Crystal, Space group, Theory, Volume [Å³ per atom]
Ag2BiF5 (silver bismuth fluoride), #62, r2SCAN, 14